Calculated properties

* TaRe$_2$B$_6$ (No. 63): r2SCAN meta-GGA E$_{form}$ -0.44 eV atom⁻¹
* Zr$_2$Al$_3$Si (No. 194): r2SCAN meta-GGA E$_{form}$ -0.54 eV atom⁻¹
* Tl3CdSbO5 (P-1): r2SCAN+rVV10 E$_{form}$ -1.20 eV atom⁻¹
* Cs$_2$KAlAs$_2$ (No. 72): r2SCAN+rVV10 E$_{form}$ -0.70 eV atom⁻¹
* tetradymite-type Bi$_2$TeSe$_2$: r2SCAN+rVV10 E$_{form}$ -0.35 eV atom⁻¹ [observed: formation enthalpy = -128 kJ/mol]
* Mn$_2$FeNiBe$_4$ (No. 123): r2SCAN meta-GGA E$_{form}$ -0.21 eV atom⁻¹
* Fe2Hg3Se2 (I4/mmm): r2SCAN meta-GGA E$_{form}$ -0.20 eV atom⁻¹
* SnSb$_3$ (No. 115): r2SCAN meta-GGA E$_{form}$ 0.14 eV atom⁻¹